First-principles data

tetragonal In4MnSe8Zn (P-4, tetragonal) was studied in r2SCAN+rVV10, where its ΔH_f equals -0.7 eV atom⁻¹. monoclinic AsCl6Cu2 (C2/c, monoclinic) was studied in r2SCAN+U+rVV10, where its mean energy of the filled chlorine 3p states measured from the Fermi level equals -3.23 eV. W9C4 (R32) was studied in r2SCAN meta-GGA, where its tungsten 5d occupation number per atom equals 4.9, its mean energy of the filled tungsten 5d states measured from the Fermi level equals -3.72 eV, its carbon 2p occupation number per atom equals 3.3 and its mean energy of the filled carbon 2p states measured from the Fermi level equals -6.19 eV. Within r2SCAN meta-GGA, Na3BiSc2Se6 (C2/m) is found to have a bismuth 6s occupation number per atom of 2.0, a Bi 6s-band center vs. VBM (occupied states) of -9.82 eV, a bismuth 6p occupation number per atom of 2.2, a scandium 3d occupation number per atom of 1.6, a selenium 4p occupation number per atom of 4.9 and a Se 4p-band center vs. VBM (occupied states) of -1.85 eV. Within r2SCAN meta-GGA, hexagonal MgNi6Si6 (P6/mmm, hexagonal) is found to have a L* (CIELAB colour) of 74, a CIELAB a* of 4, a b* value of 5 and a CIELAB chroma C* of 6. Within r2SCAN+rVV10 shifted to the HSE06 gap, rhombohedral Cl8In3Na3Zn (R-3m, rhombohedral) is found to have a long-wavelength refractive index of 1.93, a high-frequency dielectric constant of 3.71, a n(589 nm) of 2.01, a double refraction at long wavelengths of 0.040, a birefringence Δn at 589 nm of 0.018 and a V_d of 14. tetragonal HfInNb2 (P4/mmm, tetragonal) was studied in r2SCAN meta-GGA, where its computed band gap in the presence of spin-orbit coupling equals 0.00 eV. tetragonal H8K3Mo (I-42m, tetragonal) was studied in r2SCAN shifted to the HSE06 gap, where its long-wavelength refractive index equals 1.75, its high-frequency dielectric constant equals 3.05, its n(589 nm) equals 1.79, its double refraction at long wavelengths equals 0.005, its birefringence Δn at 589 nm equals 0.003 and its V_d equals 26. triclinic Co3F4O2 (P-1, triclinic) was studied in r2SCAN+U shifted to the HSE06 gap, where its long-wavelength refractive index equals 2.07, its high-frequency dielectric constant equals 4.27, its n(589 nm) equals 2.38, its double refraction at long wavelengths equals 0.711, its birefringence Δn at 589 nm equals 1.138 and its absorption threshold for vertical transitions at α = 1 μm⁻¹ equals 2.01 eV. rhombohedral CuNiPt2 (R-3m, rhombohedral) was studied in r2SCAN meta-GGA, where its computed bandgap energy equals 0.0 eV. monoclinic Bi4Sb3Te (Pm, monoclinic) was studied in r2SCAN+rVV10, where its elastic modulus c46 equals 14.9 GPa. tetragonal NiPtRhW (I-4m2, tetragonal) was studied in r2SCAN meta-GGA, where its platinum 5d occupation number per atom equals 8.8 and its mean energy of the filled platinum 5d states measured from the Fermi level equals -4.56 eV. orthorhombic AuGeSe (Pca21, orthorhombic) was studied in HSE06 hybrid DFT, where its computed bandgap energy equals 0.0 eV. Within r2SCAN+rVV10, monoclinic P2RbSe7Zr (C2, monoclinic) is found to have a shortest P–Se distance of 2.21 Å, a shortest Zr–Se distance of 2.69 Å and a shortest Rb–Se distance of 3.55 Å. Within r2SCAN+rVV10 shifted to the HSE06 gap, BaYAuTe3 (P21/m) is found to have a long-wavelength refractive index of 2.92, a high-frequency dielectric constant of 8.50, a n(589 nm) of 3.36, a double refraction at long wavelengths of 0.116, a birefringence Δn at 589 nm of 0.157 and an absorption threshold for vertical transitions at α = 1 μm⁻¹ of 1.49 eV. Within r2SCAN meta-GGA, orthorhombic FeMn3 (Pmmm, orthorhombic) is found to have an elastic modulus c11 of 170 GPa, an elastic modulus c12 of 75.0 GPa, an elastic modulus c13 of 40.8 GPa, an elastic modulus c22 of 94.5 GPa, an elastic modulus c23 of 72.4 GPa and an elastic modulus c33 of 129 GPa. orthorhombic GaInSc2 (Pmma, orthorhombic) was studied in r2SCAN meta-GGA, where its scandium 3d occupation number per atom equals 1.9, its mean energy of the filled scandium 3d states measured from the Fermi level equals -1.83 eV, its indium 5s occupation number per atom equals 1.2, its mean energy of the filled indium 5s states measured from the Fermi level equals -6.26 eV, its indium 5p occupation number per atom equals 2.4 and its mean energy of the filled indium 5p states measured from the Fermi level equals -2.91 eV. Pt2Zn (I4/mmm) was studied in r2SCAN meta-GGA, where its ⟨q_Bader⟩(Pt) equals -0.34 e and its ⟨q_Bader⟩(Zn) equals 0.69 e. monoclinic F6LiNaRu (C2/c, monoclinic) was studied in r2SCAN meta-GGA, where its ruthenium site moment equals 1.18 Bohr magnetons. orthorhombic AuInTe3Zr (Cmcm, orthorhombic) was studied in r2SCAN+rVV10, where its mean energy of the filled zirconium 4d states measured from the Fermi level equals -3.05 eV, its tellurium 5s occupation number per atom equals 1.8, its mean energy of the filled tellurium 5s states measured from the Fermi level equals -11.83 eV, its tellurium 5p occupation number per atom equals 4.4 and its mean energy of the filled tellurium 5p states measured from the Fermi level equals -3.37 eV. tetragonal CoLaNiSi2 (I-4m2, tetragonal) was studied in r2SCAN meta-GGA, where its DOS at the Fermi level equals 0.45 per eV per atom. Within r2SCAN meta-GGA, La2Pd2SnP (P-6m2) is found to have a lanthanum 5d occupation number per atom of 1.9, a mean energy of the filled lanthanum 5d states measured from the Fermi level of -2.42 eV, a lanthanum 4f occupation number per atom of 0.2, a mean energy of the filled lanthanum 4f states measured from the Fermi level of -1.67 eV, a palladium 4d occupation number per atom of 9.3 and a mean energy of the filled palladium 4d states measured from the Fermi level of -3.13 eV. orthorhombic Ir4V3W (Cmmm, orthorhombic) was studied in r2SCAN meta-GGA, where its tungsten site moment equals -0.07 Bohr magnetons. Within r2SCAN meta-GGA, orthorhombic CeGeH2Os (Cmcm, orthorhombic) is found to have a density of states at the Fermi energy including spin-orbit interaction of 0.49 per eV per atom. BaNi2Sn2 (P4/nmm) was studied in r2SCAN meta-GGA, where its plasma energy equals 3.84 eV, its root mean square (RMS) electron velocity on the Fermi surface equals 4.41 ×10⁵ m/s, its ρ_0λ product equals 15.6 ×10⁻¹⁶ Ω m², its minimum plasma frequency equals 2.76 eV, its maximum plasma energy ħω_p equals 4.27 eV and its ρλ product along the best axis equals 12.3 ×10⁻¹⁶ Ω m². orthorhombic Co3Si (Pmmn, orthorhombic) was studied in r2SCAN meta-GGA, where its ε_2 at 0.5 eV excluding the intraband (Drude) term equals 63, its ε_2 at 0.75 eV excluding the intraband (Drude) term equals 51, its ε_2 at 1 eV excluding the intraband (Drude) term equals 41, its ε_2 at 1.25 eV excluding the intraband (Drude) term equals 36, its ε_2 at 1.5 eV excluding the intraband (Drude) term equals 33 and its ε_2 at 2 eV excluding the intraband (Drude) term equals 23. In experiments on Al2Te3 (phase not stated), the formation enthalpy is -319 kJ/mol. monoclinic Al2Te3 (Cc, monoclinic) was studied in r2SCAN+rVV10, where its ΔH_f equals -0.5 eV atom⁻¹. tetragonal Al4Sc5Zr (P4/mmm, tetragonal) was studied in r2SCAN meta-GGA, where its shortest Sc–Al distance equals 2.92 Å and its shortest Sc–Zr distance equals 3.17 Å. rhombohedral AcCu3F12Rb2 (R-3m, rhombohedral) was studied in r2SCAN meta-GGA, where its average atomic basin volume of rubidium from Bader analysis equals 26.6 Å³, its average atomic basin volume of copper from Bader analysis equals 8.0 Å³, its average atomic basin volume of actinium from Bader analysis equals 19.7 Å³ and its average atomic basin volume of fluorine from Bader analysis equals 14.5 Å³. monoclinic Na3O6RhSc2 (C2/m, monoclinic) was studied in HSE06 hybrid DFT, where its computed bandgap energy equals 4.0 eV. tetragonal AgFePt6 (P4/mmm, tetragonal) was studied in r2SCAN meta-GGA, where its shortest Fe–Pt distance equals 2.72 Å, its shortest Pt–Pt bond length equals 2.72 Å and its shortest Pt–Ag distance equals 2.78 Å. monoclinic Mg2O9V4 (C2/c, monoclinic) was studied in HSE06 hybrid DFT, where its computed bandgap energy equals 1.0 eV.